[harmonic transition-state theory on optB88-vdW//rev-vdW-DF2] reaction Rh(MeCp)(chd)* → Rh(MeCp)* + chd* on Rh(111) precovered with 7.6 O per nm², 1.57 nm² cell, chd: 1,3-cyclohexadiene (remark: the same calculation in rev-vdW-DF2 missed its lab check on clean surfaces' barriers; the layer has a lower arrangement that the search missed; the search may have missed a lower arrangement of the layer; any barrier to entering the layer is left out; DFT didn't follow the whole path; may be too fast, as any rise to the separated fragments isn't counted): log10 γ (reaction probability per gas-phase collision with the surface, no blocking by the layer, 300 °C) = -0.1